Computed values

Ge2 Mo1 Si2 W1 (C2/m, #12), SL with (m, n) = (2, 2) by LDA -> calculated band gap 0.00 eV
WSiGe (Pmmn), 2 + 2 superlattice by SevenNet-0 (machine-learned potential) -> formation energy -0.21 eV per atom
WAl5 (P6322) by LAK -> density of states within about 0.4 eV of the Fermi level 0.159 states/eV per atom
Pb1 S1 Se1 Sn1 (R3m, #160) by PBE -> formation energy -0.48 eV per atom
Br1 Cl1 Pd1 (R-3m, #166), SL with (m, n) = (2, 2) by vdW-DF-cx -> volume 21.7 Å³ per atom
Hf1 N2 Sc1 (P4/nmm, #129), SL with (m, n) = (2, 2) by SevenNet-l3i5 (machine-learned potential) -> shear modulus (Hill average) 125.1 GPa, Young's modulus (Hill average) 318.0 GPa, Poisson's ratio (Hill average) 0.271, longitudinal speed of sound in a polycrystal 6.640 km/s, transverse speed of sound in a polycrystal 3.722 km/s, elastic Debye temperature 545.4 K
YScO3 (P63/mmc) by PBE -> electron effective mass 0.93 electron masses
GaTe, sheet, two layers, turned 180°, Te over a hollow by PET-OMat-S+D3(BJ) (machine-learned potential) -> binding energy of the two layers 0.302 J/m²
Bi1 Sb1 Sn1 Te4, freestanding sheet, parallel-stacked bilayer with Te directly above non-interfacial Te by rev-vdW-DF2 (remark: doubtful) -> ionization energy 4.96 eV
tungsten telluride, freestanding sheet, 2L, θ = 180°, Te atop Te by LDA -> calculated smallest direct gap 1.124 eV
Ga1 In1 S2, freestanding sheet, 2L, θ = 0°, S-over-hollow registry by PBE+D3(BJ) (remark: doubtful) -> ionization energy 5.68 eV
tungsten disulphide, freestanding sheet, 180°-twisted bilayer, S-on-W stacking by LDA -> ionization energy 5.50 eV
Mn1 S1 Te1 (P2/m, #10) by HSE06 -> calculated band gap 0.00 eV
Sb1 Sc1 Se2 Te1, freestanding sheet, 180°-twisted bilayer, Te-on-Se stacking by revTPSS (remark: doubtful) -> ionization energy 3.98 eV
Bi1 Ge2 Sb1 Se5, freestanding sheet, two monolayers in the same orientation, selenium above antimony by RPBE (remark: doubtful) -> ionization energy 4.76 eV
silicon ditelluride, freestanding sheet by PBEsol -> density of states within about 0.2 eV of the Fermi level 0.441 states/eV per atom